crystal, symmetry, case, functional, remark, computed Eg [eV], measured
Ba1 K2 O7 Ta2, I4/mmm, 8 GPa, r2SCAN, -, 2.63, -
calcium metagermanate perovskite, Pnma, uniaxially strained by +1% along [001], HSE06, -, 3.87, -
Cu2 Ge1 S2 Se1, Imm2, "(001) biaxial strain, ε∥ = +1%, ε⊥ = 0", HISS, doubtful, 1.18, -
anorpiment (arsenic trisulfide), P-1, -, M06-SX, -, 2.88, "As2S3 (amorphous): optical gap 2.41 eV (295 K, Tauc plot)"
Ga1 Ge1 W4, P4/mmm, -, optB88-vdW, -, 0.00, -
ScGaO3, C2/m, -, HSE06, -, 3.89, -
double perovskite Rb2NaInF6, -, -, evGW0@r²SCAN, -, 9.97, -
As1 Au1 Sr2, R-3m, at the lattice parameters of Sr2AuP, r²SCAN+D3(BJ), -, 0.29, -